First-principles data

a learned potential, on a structure that the potential relaxed and DFT didn't run on FeScSe₃ (Fddd, #70) finished: MLIP-relaxed volume (no DFT relaxation) = 24.46 Å^3/atom, E_f (MLIP energy and geometry, not DFT-relaxed) = -0.985 eV atom⁻¹, ΔE_MLIP vs. competing phases (MLIP-relaxed, not DFT-relaxed) = 182 meV/atom
a learned potential, on a structure that the potential relaxed and DFT didn't run on MgAgBi (Pnma) finished: MLIP-relaxed volume (no DFT relaxation) = 23.21 Å^3/atom, E_f (MLIP energy and geometry, not DFT-relaxed) = -0.120 eV atom⁻¹, ΔE_MLIP vs. competing phases (MLIP-relaxed, not DFT-relaxed) = 57 meV/atom
a learned potential, on a structure that the potential relaxed and DFT didn't run on Au₄CsLa (P4/nbm, #125) finished: MLIP-relaxed volume (no DFT relaxation) = 26.88 Å^3/atom, E_f (MLIP energy and geometry, not DFT-relaxed) = -0.262 eV atom⁻¹, ΔE_MLIP vs. competing phases (MLIP-relaxed, not DFT-relaxed) = 249 meV/atom
a learned potential, on a structure that the potential relaxed and DFT didn't run on Sr3As2 (R-3c) finished: MLIP-relaxed volume (no DFT relaxation) = 36.45 Å^3/atom, E_f (MLIP energy and geometry, not DFT-relaxed) = -1.248 eV atom⁻¹, ΔE_MLIP vs. competing phases (MLIP-relaxed, not DFT-relaxed) = 53 meV/atom [experimental value: Sr3As2 (phase not stated): formation enthalpy = -147.3 kcal/mol (298 K)]
a learned potential, on a structure that the potential relaxed and DFT didn't run on Mg₂BCO₅NH₂ (Ama2, #40) finished: MLIP-relaxed volume (no DFT relaxation) = 13.04 Å^3/atom, E_f (MLIP energy and geometry, not DFT-relaxed) = -1.983 eV atom⁻¹, ΔE_MLIP vs. competing phases (MLIP-relaxed, not DFT-relaxed) = 80 meV/atom
a learned potential, on a structure that the potential relaxed and DFT didn't run on LaMn2Al2 (I4/mmm) finished: MLIP-relaxed volume (no DFT relaxation) = 21.01 Å^3/atom, E_f (MLIP energy and geometry, not DFT-relaxed) = -0.189 eV atom⁻¹, ΔE_MLIP vs. competing phases (MLIP-relaxed, not DFT-relaxed) = 134 meV/atom
a learned potential, on a structure that the potential relaxed and DFT didn't run on AsNiZn (F4̄3m, #216) finished: MLIP-relaxed volume (no DFT relaxation) = 14.71 Å^3/atom, E_f (MLIP energy and geometry, not DFT-relaxed) = -0.283 eV atom⁻¹, ΔE_MLIP vs. competing phases (MLIP-relaxed, not DFT-relaxed) = 11 meV/atom
a learned potential, on a structure that the potential relaxed and DFT didn't run on O₃Ru (R3̄c, #167) finished: MLIP-relaxed volume (no DFT relaxation) = 10.40 Å^3/atom, E_f (MLIP energy and geometry, not DFT-relaxed) = -0.613 eV atom⁻¹, ΔE_MLIP vs. competing phases (MLIP-relaxed, not DFT-relaxed) = 212 meV/atom
a learned potential, on a structure that the potential relaxed and DFT didn't run on Mn3Fe2Al3 (P63/mcm) finished: MLIP-relaxed volume (no DFT relaxation) = 13.60 Å^3/atom, E_f (MLIP energy and geometry, not DFT-relaxed) = -0.162 eV atom⁻¹, ΔE_MLIP vs. competing phases (MLIP-relaxed, not DFT-relaxed) = 52 meV/atom
a learned potential, on a structure that the potential relaxed and DFT didn't run on CaIr₂La (Cmcm, #63) finished: MLIP-relaxed volume (no DFT relaxation) = 23.98 Å^3/atom, E_f (MLIP energy and geometry, not DFT-relaxed) = -0.308 eV atom⁻¹, ΔE_MLIP vs. competing phases (MLIP-relaxed, not DFT-relaxed) = 221 meV/atom
a learned potential, on a structure that the potential relaxed and DFT didn't run on Mo3B7O13Br (F-43c) finished: MLIP-relaxed volume (no DFT relaxation) = 9.82 Å^3/atom, E_f (MLIP energy and geometry, not DFT-relaxed) = -2.111 eV atom⁻¹, ΔE_MLIP vs. competing phases (MLIP-relaxed, not DFT-relaxed) = 211 meV/atom
a learned potential, on a structure that the potential relaxed and DFT didn't run on B₄CSc₃ (P2/m, #10) finished: MLIP-relaxed volume (no DFT relaxation) = 10.41 Å^3/atom, E_f (MLIP energy and geometry, not DFT-relaxed) = -0.758 eV atom⁻¹, ΔE_MLIP vs. competing phases (MLIP-relaxed, not DFT-relaxed) = 63 meV/atom